Simulation summary

compound & symmetry & system & theory & remark & result \\
\hline
MoRh2Zn & P4/mmm & - & LDA (VWN) & - & electronic DOS in a window of about ±0.2 eV centered on the Fermi energy 0.587 states/eV per atom; ⟨v$_F$⟩ 5.611 10⁵ m/s \\
Al2 O5 Zn2 & Ima2 & - & hybrid DFT (HSE06) & - & calculated band gap 3.95 eV \\
Al3 Ge1 Sr2 & R$\bar{3}$m & at the lattice parameters of Sr$_2$Al$_3$Sn & PBEsol+D3(BJ)+SOC & - & electronic DOS in a window of about ±0.2 eV centered on the Fermi energy 0.464 states/eV per atom \\
Ba1 P2 Zn2 & P$\bar{3}$m1 & - & DFT-PBEsol & - & density 5.130 g/cm³; average nearest-neighbor distance 2.597 Å; a 4.100 Å; lattice parameter c 7.340 Å; mean bond length between the Ba site and its 6 nearest neighbours 3.162 Å \\
full-Heusler Ba$_2$AuSb & - & - & DFT (r2SCAN) & without LO-TO splitting & maximum zone-center phonon frequency (no LO-TO splitting) 97 cm^-1 \\
Au1 Cl1 Cs1 Rb1 & R3m & - & DFT-PBEsol & - & static dielectric constant ε$_0$ 6.3 \\
SrPb2Bi & P4/mmm & -1.6% biaxial strain in the (110) plane & DFT-PBEsol & - & volume 30.0 A^3/atom \\
Cu1 Ga2 Pd3 & P4/mmm & - & HSE12s & - & lowest optical-branch frequency at the BZ center (negative for an imaginary mode) 67.38 cm^-1 \\
HfZrO4 & P-4m2 & at 2.5 GPa & DFT (LDA) & - & volume 10.6 A^3/atom \\
InGa3PSb2As & Pmm2 & -1% uniaxial strain along [001] & DFT (r2SCAN) & - & strain-induced change in total energy 0.562 meV/atom; applied uniaxial stress (σ > 0 for tension) -0.675 GPa \\
ordered Ca$_{0.25}$Sr$_{0.75}$S & P4/mmm & under biaxial strain of -1.5% in the (100) plane & r²SCAN+D3(BJ)-ATM & without LO-TO splitting & maximum zone-center phonon frequency (no LO-TO splitting) 301 cm^-1 \\
Cd1 P2 Si1 & I$\bar{4}$2d & uniaxial [100] strain of +1.5%, laterally clamped & N12 & - & lowest optical-branch frequency at the BZ center (negative for an imaginary mode) 72.03 cm^-1 \\
Li1 Se2 & P2$_1$/c & - & PET-MAD-S 1.6 (machine-learned potential) & - & lowest optical-branch frequency at the BZ center (negative for an imaginary mode) -94.73 cm^-1 \\
Fe3 V1 Zr2 & R$\bar{3}$m & - & mTASK & doubtful & electronic DOS in a window of about ±0.2 eV centered on the Fermi energy 0.678 states/eV per atom; spin polarisation near the Fermi level 11.27 %; largest on-site spin moment 2.767 μ_B \\
AgLaRu2Ge2 & P4mm & - & PET-OMat-S (machine-learned potential) & - & volume 19.6 A^3/atom \\
Cd1 Se1 Sn1 Te1 & P4mm & - & rVV10 & - & volume 29.5 A^3/atom \\
Cr5Ta & P6/mmm & - & hybrid DFT (HSE06) & - & calculated band gap 0.00 eV \\
Co2 Ge2 In1 & P$\bar{3}$m1 & - & HSEsol & - & electronic DOS in a window of about ±0.2 eV centered on the Fermi energy 0.234 states/eV per atom \\
Cs2KCo3Se6 & C2/m & +2.4% biaxial strain in the (100) plane, other dimensions held & DFT (r2SCAN) & - & calculated lowest direct band-gap energy E$_{dir}$ 1.006 eV \\
P4 Ru6 Zr1 & P$\bar{6}$m2 & - & PET-OMAD-S (machine-learned potential) & - & lowest optical-branch frequency at the BZ center (negative for an imaginary mode) 48.05 cm^-1 \\
Ge1 Pb2 & P3m1 & - & r²SCAN+SOC & - & electronic DOS in a window of about ±0.4 eV centered on the Fermi energy 0.226 states/eV per atom \\
VIrRhZn & Imm2 & - & DFT-PBEsol & - & volume 13.3 A^3/atom \\
Au3 K1 Na2 P2 & R$\bar{3}$m & - & DFT-PBEsol & - & calculated band gap 0.21 eV \\
Cs1 Ge2 K1 Pd1 & P$\bar{6}$m2 & under biaxial strain of +2% in the (10$\bar{1}$0) plane & SOGGA & without LO-TO splitting & maximum zone-center phonon frequency (no LO-TO splitting) 364 cm^-1 \\